Calculated properties

When SnSi₄Ge₂C (Pm) (+2% biaxial strain in the (001) plane) is calculated with r²SCAN, the d_max from Si to its first coordination shell is 2.568 Å and the strain perpendicular to the (001) plane is -0.861 %.
When SiC (C2/m) (-2.4% uniaxial strain along [100]) is calculated with HSE06, the d_max from Si to its first coordination shell is 1.914 Å and the average Poisson strain is 0.330 %.
We ran r²SCAN on GaTiSi (Cmcm) (+1.6% uniaxial strain along [010]) and found that its d_max from Si to its first coordination shell is 3.215 Å and its average Poisson strain is -0.300 %.
We ran PBEsol on Si5C3 (Amm2) (at 4 GPa) and found that its d_max from Si to its first coordination shell is 1.958 Å and its volumetric change is -3.437 %.
We ran r²SCAN on Ni₃PdSi₄ (Amm2) (+2% biaxial strain in the (100) plane) and found that its d_max from Si to its first coordination shell is 2.963 Å and its strain perpendicular to the (100) plane is -2.821 %.
When Sr₂SiF₈ (C2/m) (+3% uniaxial strain along [001]) is calculated with HSE06, the d_max from Si to its first coordination shell is 1.720 Å and the average Poisson strain is -0.680 %.
We ran HSE06+D3 on SiSSe (C2/m) (at 2 GPa) and found that its d_max from Si to its first coordination shell is 2.260 Å and its volumetric change is -14.01 %.
We ran r²SCAN on SnSiGe₂ (Fmm2) (+1.5% biaxial strain in the (010) plane) and found that its d_max from Si to its first coordination shell is 2.591 Å and its strain perpendicular to the (010) plane is -1.218 %.
When orthorhombic MgSiN2 (Pna21) (+1.6% biaxial strain in the (001) plane) is calculated with r²SCAN, the d_max from Si to its first coordination shell is 1.776 Å and the strain perpendicular to the (001) plane is -0.919 %.
When Mg₂SiO₄ (Cmc2₁) (at 20 GPa) is calculated with r²SCAN, the d_max from Si to its first coordination shell is 1.829 Å and the volumetric change is -8.204 %.
We ran r²SCAN on Ag2CdSiS4 (Pmn21) (+1.2% biaxial strain in the (010) plane) and found that its d_max from Si to its first coordination shell is 2.149 Å and its strain perpendicular to the (010) plane is -1.459 %.
When SiO₂ (C2) (-2.4% biaxial strain in the (010) plane) is calculated with HSE06, the d_max from Si to its first coordination shell is 1.612 Å.
We ran r²SCAN on Si2CGe (Fmm2) (-1.6% uniaxial strain along [001]) and found that its d_max from Si to its first coordination shell is 1.921 Å and its average Poisson strain is 0.382 %.
When HP1-SiS₂ (P2₁/c) (at 2 GPa) is calculated with HSE06+D3, the d_max from Si to its first coordination shell is 2.123 Å and the volumetric change is -10.34 %.
When Si₄GeSn₃ (Pmm2) (+1.6% biaxial strain in the (010) plane) is calculated with r²SCAN, the d_max from Si to its first coordination shell is 2.616 Å and the strain perpendicular to the (010) plane is -0.741 %.
When CrB-type CaSi (-1% uniaxial strain along [100]) is calculated with r²SCAN, the d_max from Si to its first coordination shell is 2.443 Å and the average Poisson strain is 0.225 %.
When Sn₃SiGe₄ (Pmm2) (at 3 GPa) is calculated with r²SCAN, the d_max from Si to its first coordination shell is 2.558 Å and the volumetric change is -4.486 %.
When Sn3Si2Ge (Imm2) (-1.5% biaxial strain in the (001) plane) is calculated with HSE06, the d_max from Si to its first coordination shell is 2.593 Å and the strain perpendicular to the (001) plane is 1.232 %.
When SiTe₂ (Ibam) (+1.5% biaxial strain in the (001) plane) is calculated with r2SCAN+D3(BJ), the d_max from Si to its first coordination shell is 2.523 Å and the strain perpendicular to the (001) plane is -0.045 %.
We ran HSE06 on CdCu₂SiS₂Te₂ (C2) (-2% uniaxial strain along [001]) and found that its d_max from Si to its first coordination shell is 2.160 Å and its average Poisson strain is 0.770 %.
We ran r²SCAN on MgSiO₃ post-perovskite (+1% uniaxial strain along [010]) and found that its d_max from Si to its first coordination shell is 1.807 Å and its average Poisson strain is -0.115 %.
When GeSi2C3 (Cm) (-1% biaxial strain in the (001) plane) is calculated with PBEsol, the d_max from Si to its first coordination shell is 1.921 Å and the strain perpendicular to the (001) plane is 0.478 %.
We ran r²SCAN on C54 TiSi₂ (+1.2% uniaxial strain along [100]) and found that its d_max from Si to its first coordination shell is 2.812 Å and its average Poisson strain is -0.147 %.
When AlY₂Si₂ (Immm) (+1% biaxial strain in the (001) plane) is calculated with r²SCAN, the d_max from Si to its first coordination shell is 2.654 Å and the strain perpendicular to the (001) plane is -0.557 %.